Simulation summary

When SrPtGe3 (space group I4mm) is calculated with DFT-r2SCAN, the colour parameter L* is 75, the a* coordinate in CIELAB color space is 4, the b* value is -1 and the chroma (C*_ab) is 4.

We ran DFT-r2SCAN on HfTaMo2 (space group P4/mmm) and found that its colour parameter L* is 74, its a* coordinate in CIELAB color space is 6, its b* value is 3 and its chroma (C*_ab) is 7.

We ran DFT-r2SCAN on YSc2 intermetallic (space group R-3m) and found that its colour parameter L* is 80, its a* coordinate in CIELAB color space is 0.00, its b* value is 3 and its chroma (C*_ab) is 3.

We ran DFT-r2SCAN on Sr2Ga7Al (space group P-4m2) and found that its colour parameter L* is 81, its a* coordinate in CIELAB color space is 1, its b* value is -3 and its chroma (C*_ab) is 4.

We ran DFT-r2SCAN on LaCuAu intermetallic (space group P-6m2) and found that its colour parameter L* is 78, its a* coordinate in CIELAB color space is 16, its b* value is 11 and its chroma (C*_ab) is 19.

We ran DFT-r2SCAN on BaPdSn4 (space group Cmcm) and found that its colour parameter L* is 85, its a* coordinate in CIELAB color space is 2, its b* value is 2 and its chroma (C*_ab) is 3.

When Ba2AgAu4In3 intermetallic (space group P-4m2) is calculated with DFT-r2SCAN, the colour parameter L* is 85, the a* coordinate in CIELAB color space is -1, the b* value is 4 and the chroma (C*_ab) is 4.

When SrRhIrAs2 (strontium rhodium iridium arsenide) (space group I-4m2) is calculated with DFT-r2SCAN, the colour parameter L* is 69, the a* coordinate in CIELAB color space is 3, the b* value is 1 and the chroma (C*_ab) is 3.

When Co4Rh intermetallic (space group I4/m) is calculated with DFT-r2SCAN, the colour parameter L* is 83, the a* coordinate in CIELAB color space is 0.00, the b* value is 1 and the chroma (C*_ab) is 1.

When Ti6SiSb2 (space group P-62m) is calculated with DFT-r2SCAN, the colour parameter L* is 74, the a* coordinate in CIELAB color space is 7, the b* value is 5 and the chroma (C*_ab) is 8.

We ran DFT-r2SCAN on HoOsB2 (holmium osmium boride) (space group Pnma) and found that its colour parameter L* is 75, its a* coordinate in CIELAB color space is -1, its b* value is 2 and its chroma (C*_ab) is 3.

We ran DFT-r2SCAN on BaPd6Ag6 intermetallic (space group Immm) and found that its colour parameter L* is 78, its a* coordinate in CIELAB color space is 3, its b* value is 6 and its chroma (C*_ab) is 6.

We ran DFT-r2SCAN on Mg8Pt2Zn intermetallic (space group Immm) and found that its colour parameter L* is 85, its a* coordinate in CIELAB color space is 0.00, its b* value is -2 and its chroma (C*_ab) is 2.

When La4PtAu3 intermetallic (space group Pmm2) is calculated with DFT-r2SCAN, the colour parameter L* is 77, the a* coordinate in CIELAB color space is 4, the b* value is 17 and the chroma (C*_ab) is 17.

We ran DFT-r2SCAN on Rh3Cu intermetallic (space group C2/m) and found that its colour parameter L* is 91, its a* coordinate in CIELAB color space is 0.00, its b* value is 4 and its chroma (C*_ab) is 4.

When BaCaSn3 intermetallic (space group Cmcm) is calculated with DFT-r2SCAN, the colour parameter L* is 71, the a* coordinate in CIELAB color space is 3, the b* value is -2 and the chroma (C*_ab) is 4.

We ran DFT-r2SCAN on NbCoPd intermetallic (space group Cmcm) and found that its colour parameter L* is 80, its a* coordinate in CIELAB color space is -1, its b* value is 0.00 and its chroma (C*_ab) is 1.

When Ba3Ni2Sb4 (barium nickel antimonide) (space group C2/m) is calculated with r²SCAN+rVV10, the colour parameter L* is 64, the a* coordinate in CIELAB color space is -1, the b* value is 0.00 and the chroma (C*_ab) is 1.

When Sr3Pd3Al8 (space group Immm) is calculated with DFT-r2SCAN, the colour parameter L* is 79, the a* coordinate in CIELAB color space is 2, the b* value is 1 and the chroma (C*_ab) is 3.

We ran DFT-r2SCAN on Hf4InC3 (hafnium indium carbide) (space group P63/mmc) and found that its colour parameter L* is 76, its a* coordinate in CIELAB color space is 1, its b* value is 5 and its chroma (C*_ab) is 6.

When Ca2AgAu4Sn3 (space group P-4m2) is calculated with DFT-r2SCAN, the colour parameter L* is 82, the a* coordinate in CIELAB color space is -6, the b* value is 8 and the chroma (C*_ab) is 10.

We ran DFT-r2SCAN on TiPt6Al intermetallic (space group P4/mmm) and found that its colour parameter L* is 83, its a* coordinate in CIELAB color space is -1, its b* value is -4 and its chroma (C*_ab) is 4.

When LaPd2PtGe (lanthanum palladium platinum germanide) (space group I4mm) is calculated with DFT-r2SCAN, the colour parameter L* is 76, the a* coordinate in CIELAB color space is 1, the b* value is 2 and the chroma (C*_ab) is 2.

We ran DFT-r2SCAN on Mn5B3 (manganese boride) (space group I4/mcm) and found that its colour parameter L* is 80, its a* coordinate in CIELAB color space is 0.00, its b* value is 4 and its chroma (C*_ab) is 4.